Calculated properties

| Crystal | Space group | Theory | Result |
|---|---|---|---|
| PdPt<sub>3</sub>S<sub>4</sub> | #12 | DFT-HSE06 | density of states within about 0.2 eV of the Fermi energy 0.405 states/eV per atom |
| tetragonal CsRbCa2Sb2 | P4mm, #99 | DFT (LDA) | formation energy from the elements -0.87 eV/atom |